First-principles data

- an adatom of Si on free-standing monolayer 1T-SnS2: r2SCAN+rVV10 with spin–orbit coupling (remark: at one charge the adatom has sunk in, nearly as a split interstitial; the same atoms are lower as another defect; such values missed their lab check) (+2/+1) thermodynamic transition level above the valence band edge -0.06 eV, (+2/+1) thermodynamic transition level below the conduction band edge 2.02 eV, (+2/+1) transition level referenced to vacuum -7.17 eV, (+1/0) thermodynamic transition level above the valence band edge 2.12 eV, (+1/0) thermodynamic transition level below the conduction band edge -0.16 eV, (+1/0) transition level referenced to vacuum -4.99 eV
- bixbyite scandium oxide, Hᵢ, total magnetization (μB): 1 for q = 0, 0 for q = -1: DD-r2SCAN (remark: one charge is never the lowest (negative U)) (0/-1) thermodynamic transition level above the valence band edge 2.75 eV, (0/-1) thermodynamic transition level below the conduction band edge 3.96 eV
- Al₇BN₈ [Cm], Bi(B), atomically ordered alloy: DD-RSH-CAM (remark: spin-orbit coupling matters here, and is left out) (+2/+1) thermodynamic transition level above the valence band edge 2.08 eV, (+2/+1) thermodynamic transition level below the conduction band edge 3.81 eV, (+1/0) thermodynamic transition level above the valence band edge 2.59 eV, (+1/0) thermodynamic transition level below the conduction band edge 3.30 eV, (0/-2) thermodynamic transition level above the valence band edge 4.66 eV, (0/-2) thermodynamic transition level below the conduction band edge 1.24 eV
- 3C-silicon carbide, P(Si)–V(Si), minimum-energy configuration at every charge state: r²SCAN (remark: the spin is unsure; not checked against measurements) (0/-1) thermodynamic transition level above the valence band edge 1.54 eV, pressure derivative of the (0/-1) level position above the valence-band maximum 1 meV/GPa, shift per unit pressure of the (0/-1) trap depth measured from the conduction band edge, EC − ET -3 meV/GPa
- ordered Hf₀.₅Zr₀.₅O₂ [Pc], Si(Hf), total magnetic moment 0 μB for q = 0 and 1 μB for q = -1, metastable configuration at q = -1: r²SCAN (remark: it has rearranged away from the named sites; this method missed its lab check) (0/-1) thermodynamic transition level above the valence band edge 4.43 eV, (0/-1) thermodynamic transition level below the conduction band edge 0.04 eV
- zircon-type hafnium silicate, Co(Hf), total magnetization (μB): 4 for q = -1, 3 for q = -2: HSE (-1/-2) thermodynamic transition level above the valence band edge 2.52 eV, (-1/-2) thermodynamic transition level below the conduction band edge 4.72 eV
- aluminum nitride, O(N)–S(N), minimum-energy configuration at every charge state: r²SCAN (remark: the pair may not be bound; its two charges lie on unlike sites or axes; not checked against measurements) (+2/0) thermodynamic transition level above the valence band edge 3.77 eV, pressure derivative of the (+2/0) level position above the valence-band maximum 16 meV/GPa, shift per unit pressure of the (+2/0) trap depth measured from the conduction band edge, EC − ET 26 meV/GPa
- O on N's site beside O on N's site in free-standing monolayer h-BN: HSE (remark: a charge is only barely stable; such values missed their lab check) (0/-1) thermodynamic transition level above the valence band edge 5.53 eV, (0/-1) transition level referenced to vacuum -1.04 eV
- gallium nitride, Fe(Ga)–Fᵢ, total magnetization (μB): 4 for q = 0, 5 for q = -1: HISS (remark: the same atoms are lower as another defect; this method missed its lab check) (0/-1) thermodynamic transition level above the valence band edge 0.90 eV, (0/-1) thermodynamic transition level below the conduction band edge 3.16 eV
- diamond cubic Si [Fd-3m], Ga on Si's site next to a vacancy of Si, in its lowest form at each charge: HSE (+1/0) thermodynamic transition level above the valence band edge 0.27 eV, pressure derivative of the (+1/0) level position above the valence-band maximum -30 meV/GPa, shift per unit pressure of the (+1/0) trap depth measured from the conduction band edge, EC − ET 12 meV/GPa
- In interstitial in a-LaAlO₃, averaged over the lowest-energy site in each cell: HSE06 on r2SCAN geometries (remark: not checked against measurements; a learned potential made the glass; charge or spin leaves the guest in some cells) (+1/0) thermodynamic transition level above the valence band edge 4.14 eV
- monoclinic hafnium oxide [P2₁/c], C(O)–La(Hf), 3-fold Hf-coordinated O site, mean distance 2.08 Å, total magnetic moment 1 μB for q = +2 and 2 μB for q = +1, metastable configuration for q = +1: r²SCAN (remark: it has rearranged away from the named sites; one charge is never the lowest (negative U); this method missed its lab check) (+2/+1) thermodynamic transition level above the valence band edge 3.19 eV, (+2/+1) thermodynamic transition level below the conduction band edge 1.39 eV